Compound; Space group; System; Method; Remark; Result
rutile magnesium fluoride; -; Rh_{Mg} defect; DD-RSH-CAM; -; "nearest-neighbor Rh-F distance (charge state -1) 2.22 angstrom; displacement of Rh from the lattice site in charge state -1 0.00 angstrom"
β-silicon nitride; -; Ta_{i} defect, total magnetization (μB): 3 for q = +2, 2 for q = +1; HISS; "from an extrapolated curve; such barriers missed their lab check, and real ones can be far lower"; classical electron trapping barrier from configuration-coordinate potential energy curves, defect charge +2 before capture 2.40 eV
InGaZnO4 (amorphous, quench rate = 3 K/ps); -; "O atom (bonded to 2 In and 2 Zn; 3.01 Å from the defect) at interstitial H (charge -1; as a hydroxyl; nearest metals Zn at 2.5 Å, In at 2.6 Å, In at 2.7 Å, In at 2.7 Å and In at 2.7 Å)"; r²SCAN; "such values missed their lab check; a learned potential made the glass; metals trap two of the electrons, and in HSE06 such forms are almost never as stable as charge +1; includes a lasting rearrangement of the glass"; "¹⁷O quadrupole coupling C_Q (eQV_zz/h) -1.21 MHz; electric field gradient asymmetry parameter 0.51"
β-Ga2O3; C2/m; Ca on Ga's site next to a vacancy of O, on the O site with 3 Ga neighbours at a mean 1.91 Å and the Ga site with 6 O neighbours at a mean 2.00 Å, net spin 0 μB at charge +1 and 1 μB at charge 0; r²SCAN; "one charge is never the lowest (negative U); one vibration describes it poorly; such values missed their lab check"; "S (q = +1, from the q = 0 geometry) 86; accepting-mode phonon energy ħΩ for charge state +1, along the +1/0 configuration coordinate 20 meV; accepting-mode phonon energy ħΩ for charge state 0, along the +1/0 configuration coordinate 23 meV"
layered hexagonal (held flat) AlN with B on 4.17% of the cation sites and Gd on 4.17% of the cation sites; -; stress-free, one quasi-random Al44B2Gd2N48 cell; r2SCAN+rVV10; -; "effective coordination number of N 4.0; mean N bond length 1.905 angstrom"
substitutional F at the Σ5(310)[001] symmetric tilt grain boundary in fcc Cu; -; F at one atom per 0.20 nm² of GB, loading along the GB normal at 0 K, no Poisson relaxation, 40-site bicrystal cell, narrowest dimension 3.6 Å, GB separation 12 Å, strain from clean bicrystal length L_0, σ > 0 in tension; PBEsol; not fully relaxed; "tensile stress at 12.75% strain 9.2 GPa; tensile stress at 13.5% strain 9.0 GPa; tensile stress at 15% strain 9.0 GPa; tensile stress at 18% strain 9.2 GPa; tensile stress at 21% strain 9.5 GPa"
hydroxylated (101) surface of α-cristobalite SiO2, 4.9 OH nm⁻², all single silanols; -; "reaction O-Zr(NMe2)3* + NH2 → O-Zr(NMe2)2(NMeCH2)* + NH3 (hydrogen abstraction by a radical; following O-H* + Zr(NMe2)4 → O-Zr(NMe2)3* + HNMe2; the grafted Zr is bonded to one O and one OH of the surface), surface cell area 1.63 nm²"; r2SCAN+rVV10; "not checked against measurements; the starting surface has a lower form"; "adsorption energy before reaction, E(adsorbed) − E(separated) -0.12 eV; energy change on going from the separated reactants to the separated products -1.00 eV; ΔE_rxn from the separated reactants to the adsorbed products, prior to desorption -1.14 eV; product desorption energy 0.15 eV"
InP (indium phosphide); F-43m; substitutional O on the P site at the P-core 30° Shockley partial, Burgers vector 1/6⟨112⟩, line along ⟨110⟩, glide plane (111), core structure: glide set, with its core atoms paired along the line, one defect per 16.7 Å of line; r²SCAN; -; "nearest-neighbour distance of O in the bulk, charge state +1 2.35 angstrom; Löwdin atomic charge on O in the bulk (q = +1) -0.72 e"